Computed values

a free-standing (111) film of 5 cation layers cut from polar orthorhombic (Pca21) ZrO2, polar axis c, with 2 × (O replaced by NH) on each face per 46 Å² cell / r²SCAN on r²SCAN+rVV10 geometries (remark: not checked against measurements) / polymorph energy of the bulk from which the slab was cut, measured from the monoclinic (P21/c) bulk: 50.0 meV per cation
unsupported (112) nanosheet comprising 8 cationic layers of t-HfO<sub>2</sub> (P42/nmc), indices for (a, b, c) = (3.6, 3.6, 5.2) Å, 3 HF(ads) per 36 Å² on each side / r²SCAN on r²SCAN+rVV10 geometries (remark: not checked against measurements) / polymorph energy of the bulk from which the slab was cut, measured from the monoclinic (P21/c) bulk: 147.5 meV per cation